Simulation summary

Task: estimate the HSEsol+SOC result for PbO₂(001) (Pnnm) (8.5 Å slab).
Answer: theoretical band gap 1.02 eV
In experiments on bulk PbO2 (β, P42/mnm), the optical gap is 1.7 eV.

Q: What does GGA-PBEsol give for Pt4Pd3 (Immm)?
A: The volume is 14.8 Å³ per atom.

Q: What does SG4 give for S_{Se} in a sheet of Si₂Se (substitution level 1/16)?
A: The ionization potential is 4.62 eV.

Task: estimate the mBEEF result for neutral Ti_{Ta} in HfTi₂TaN₄ (Pmm2) (32-atom cell, μ_i = μ_i(pure element)) (remark: doubtful: it includes the strain energy of another functional's geometry).
Answer: formation energy -1.23 eV